BaPdCd2 (space group Cmcm), (112) surface; r2SCAN; surface energy σ: 0.65 J/m²
BaCd4Ge2(221) slab (space group P42/mnm, no. 136); r2SCAN; surface energy σ: 0.57 J/m²